Computed values

## Cr3Si-type Ti₃Pt, Ir at the Ti position, 1 of 24 replaced
optB88-vdW results
remark: doubtful: it includes the strain energy of another functional's geometry
substitution energy: -1.3 eV

## RbGeFBr2 (P21/m)
DFT-r2SCAN results
calculated widest gap near the Fermi level: 3.919 eV
calculated gap between filled and empty levels: 3.919 eV

## AgRu intermetallic (R3̄m, no. 166), (112̄0) surface plane, 5.4 Å thick film
DFT-PBEsol results
density of states within about 0.2 eV of the Fermi level: 1.445 states/eV per atom

## tantalum niobium nitride (TaNb₃N₄) (Amm2, no. 38), neutral vacancy on the N sublattice (next to 4 Nb and 2 Ta), 24-atom host supercell, chemical potentials taken from the elemental phases
DFT-HSE06 results
remark: doubtful: it includes the strain energy of another functional's geometry
formation energy: 5.0 eV